First-principles data

Task: estimate the r2SCAN+rVV10 result for an orthorhombic (Pca2_1) ZrO2(001) ferroelectric capacitor with B-terminated ZrB2(0001) electrodes at zero bias (8 cation planes thick, AlB2-type ZrB2 strained to fit the film, abrupt single-domain model, polarization counted from cubic fluorite, at the interface that the polarization points toward) (remark: not checked against measurements; the film reconstructed here).
Answer: 2D density of Zr_film–Zr_electrode contact pairs 3.8 per nm², minimum Zr–Zr contact distance across the film/electrode interface 3.67 angstrom and average Zr(film)–Zr(electrode) contact distance 3.83 angstrom